A neutral Ba vacancy (20-fold site) in Ba3Pt7Sn2 (space group C2/m) (36-atom cell, from the pure elements) was studied in PET-OMAD-S (machine-learned potential), where its defect formation enthalpy ΔHf equals 1.7 eV.
The (010) surface of SrAu2AgGe (space group Imm2) (9.0 Å film) was studied in DFT-r2SCAN, where its E_vac − EF equals 3.5 eV.
A Zr-on-Hf substitution in TaHf₃Sc₄N₈ (space group R3̄m) (sublattice concentration 1/6) was studied in DFT-r2SCAN, where its a-axis length equals 6.341 angstrom, its lattice constant c equals 15.61 angstrom, its mean dopant–neighbour distance over the 6 closest atoms equals 2.260 angstrom and its volume change per atom equals 0.264 %.
A (110) slab of MoW₂Ta (space group F4̄3m) (6.7 Å thick) was studied in DFT-r2SCAN, where its surface energy equals 3.4 J/m^2.
Within DFT-PBEsol, AlGa₃N₂As₂ (space group Cm) is found to have an electronic density of states near the Fermi level (within about 0.4 eV) of 0.140 states/eV per atom.
Within MS-B86bl, Mo₃V₂Nb₄ (space group P3̄m1) is found to have an electronic density of states near the Fermi level (within about 0.2 eV) of 1.018 states/eV per atom.
Within DFT-r2SCAN, SrKBrI₂ (space group Cmcm) is found to have an a-axis length of 4.744 angstrom, a lattice parameter b of 15.42 angstrom and a lattice constant c of 11.23 angstrom.
BiSb5SeTe8 (space group Cm) was studied in r2SCAN+rVV10, where its orientationally averaged effective hole mass (harmonic average) equals 0.172 mₑ.